| compound | space group | case | method | remark | result |
|---|---|---|---|---|---|
| stannite CuZn2GaSe4 | I-42m | (102) surface | the study of adsorption in HSE06 (starting from r2SCAN's structures) | at this coverage | HSE06 adsorption energy of H 0.72 eV |
| (10-10) zirconium monotelluride surface | P-6m2, #187 | - | the study of adsorption in HSE06 (starting from r2SCAN's structures) | - | HSE06 adsorption energy of H -1.14 eV |
| Ca4RuO6 | R-3c | (11-20) surface | the study of adsorption in HSE06 (starting from r2SCAN's structures) | - | HSE06 adsorption energy of H -0.74 eV; ΔE_ads(NH3) at the HSE06 level -0.80 eV; HSE06 adsorption energy of H relative to that of NH3 0.06 eV |
| (0001) manganese titanate-I surface | - | - | the study of adsorption in HSE06 (starting from r2SCAN's structures) | - | HSE06 adsorption energy of H 0.88 eV |
| (121) Zr2O surface | Pbcn, #60 | - | the study of adsorption in HSE06 (starting from r2SCAN's structures) | - | HSE06 adsorption energy of H -1.32 eV |
| (0001) Ta2Hf3Ge3 surface | P63/mcm, #193 | - | the study of adsorption in HSE06 (starting from r2SCAN's structures) | - | HSE06 adsorption energy of H -1.634 eV |
| (11-20) Al2Ir3Ti surface | P-3m1, #164 | - | the study of adsorption in HSE06 (starting from r2SCAN's structures) | - | HSE06 adsorption energy of H -0.96 eV; HSE06 adsorption energy of S -2.287 eV; E_ads(H) − E_ads(S) (HSE06) 1.33 eV |
| (10-14) HfScN2 surface | R-3m, #166 | - | the study of adsorption in HSE06 (starting from r2SCAN's structures) | - | HSE06 adsorption energy of H -0.23 eV; HSE06 adsorption energy of Cl -2.24 eV; E_ads(H) − E_ads(Cl) (HSE06) 2.01 eV |